Simulation summary

compound; symmetry; method; vibrational Helmholtz free energy at 50 K [meV atom⁻¹]; vibrational Helmholtz free energy at 100 K [meV atom⁻¹]; vibrational Helmholtz free energy at 200 K [meV atom⁻¹]; vibrational Helmholtz free energy at 298 K [meV atom⁻¹]; vibrational Helmholtz free energy at 600 K [meV atom⁻¹]; vibrational Helmholtz free energy at 1000 K [meV atom⁻¹]
Pb2OF2; P42/nmc, tetragonal; r2SCAN; 32; 27; 5; -28; -169; -416
BaPtTe; P63/mmc, hexagonal; r2SCAN+rVV10; 15; 7; -26; -70; -250; -549
TlYTe2; R-3m; r2SCAN+rVV10; 15; 5; -28; -74; -258; -563
barysilite Pb8MnSi6O21; -; r2SCAN+U; 70; 67; 54; 33; -67; -252
Ba2ScGaO5; Imma, orthorhombic; r2SCAN; 53; 51; 38; 17; -86; -280
In2TeO6; Pnnm; r2SCAN; 70; 68; 59; 44; -40; -206
Mg(NH3)2Cl2 (magnesium chloride diammoniate); Imma, orthorhombic; r2SCAN+rVV10; 200; 198; 189; 174; 103; -32
HgGaSbTe; R3m, rhombohedral; r2SCAN+rVV10; 19; 10; -21; -64; -238; -530
Ba2SeF2; I4/mmm, tetragonal; r2SCAN+rVV10; 28; 23; 1; -31; -175; -425
DyMoB4; Pbam, orthorhombic; r2SCAN; 88; 87; 81; 69; 3; -139
LaMnF5; C2/c, monoclinic; r2SCAN+U; 40; 36; 19; -8; -131; -353
ordered MnGa0.5Al0.5; Pmmm, orthorhombic; r2SCAN; 38; 36; 22; -2; -117; -330
PdZrF6; R-3, rhombohedral; r2SCAN; 47; 44; 30; 6; -107; -315
Ta2N (ditantalum nitride); P-31m, trigonal; r2SCAN; 55; 52; 39; 17; -87; -283
Cs2Sn(NH2)6; P-3, trigonal; r2SCAN+rVV10; 199; 197; 189; 175; 108; -23
BaBiCuSe3; P21/m; r2SCAN+rVV10; 18; 11; -18; -59; -228; -513
LaAu3Sc4O12; Im-3, cubic; r2SCAN; 64; 63; 54; 38; -49; -219
CaFe2O4-type strontium yttrium oxide; -; r2SCAN; 53; 52; 41; 22; -76; -263
Ba4CaMn2MoO12; R3m; r2SCAN+U; 59; 56; 43; 22; -79; -269
M-type gadolinium tantalate; -; r2SCAN; 66; 64; 54; 36; -54; -228
Li3AlMo2O6(AsO4)2; P-1; r2SCAN; 77; 76; 68; 54; -24; -182
CuNO3; R-3c; r2SCAN; 87; 85; 73; 55; -34; -204
CuAuIn2S4; Fmm2, orthorhombic; r2SCAN; 32; 27; 5; -28; -169; -416
C24H20BRb (rubidium tetraphenylborate); I-42m, tetragonal; r2SCAN+rVV10; 217; 216; 211; 204; 162; 72
D1a WNi4; -; r2SCAN; 37; 34; 20; -4; -122; -336
Ba3TmRu2O9; P63/mmc, hexagonal; r2SCAN; 55; 52; 39; 18; -86; -281
TiSn(PO4)2; P21/m; r2SCAN; 89; 87; 79; 64; -12; -164
InP4N7; Pmn21, orthorhombic; r2SCAN; 107; 106; 100; 88; 25; -107
YOF (yttrium oxyfluoride); Pnma, orthorhombic; r2SCAN; 56; 55; 46; 28; -63; -242
LaYO3; Ibca; r2SCAN; 52; 51; 40; 20; -79; -267
CoSc2IrO8; Cmmm, orthorhombic; r2SCAN+U; 67; 66; 58; 43; -39; -203
Rb3Ag3P2; R-3m, rhombohedral; r2SCAN+rVV10; 21; 13; -17; -57; -226; -510